Task: estimate the DFT (r2SCAN) result for an ordered alloy with Sc substituting for 1 of 2 Ga atoms in gallium nitride (space group #186) (wurtzite structure, neutral GaScN2 cell of symmetry P3m1, Sc fills whole (0001) planes, in shear on (10-10) along [-12-10], other stresses relaxed).
Answer: length of the most stretched Ga–N bond at 17.5% shear strain 2.091 angstrom, length of the most stretched Ga–N bond at 21% shear strain 2.102 angstrom and length of the most stretched Ga–N bond at 24.5% shear strain 2.108 angstrom